Simulation summary

1. Y-Zr-W-Os compound YZrWOs₃ [P6₃mc, No. 186], (20-23) slab: DFT (r2SCAN) surface energy 2.55 J/m²
2. tantalum gallium silicide TaGa₂Si [I4/mmm, No. 139]: DFT (r2SCAN) shear modulus 26 GPa, Young's modulus 74 GPa
3. Al1 O21 Si6 Y5 [P1, No. 1]: PBE0 calculated least direct gap 7.26 eV, density 4.04 g/cm³, energy above competing phases 77 meV/atom
4. Ag3 Ge4 K1 S12 Si3 [P-43n, No. 218]: r2SCAN+rVV10 density 3.66 g/cm³, energy above competing phases -4 meV/atom, cohesive energy 3.97 eV/atom
5. hafnium vanadium oxide HfV₄O₁₂ [R-3, No. 148]: hybrid DFT (HSE06) calculated band gap 3.45 eV
6. ε-Bi₂O₃: r2SCAN+rVV10 shear modulus 29 GPa, Young's modulus 69 GPa; vs experimental value: Bi2O3 (β (tetragonal)): Young's modulus = 90 GPa (490 nm film on fused quartz, (021) oriented, nanoindentation)
7. Sc-Ag-Ga compound Sc₂AgGa [Fm-3m, No. 225], (110) slab: DFT (r2SCAN) work function 3.90 eV
8. barium thorium phosphide BaThP₂ [R-3m, No. 166]: hybrid DFT (HSE06) calculated band gap 0.77 eV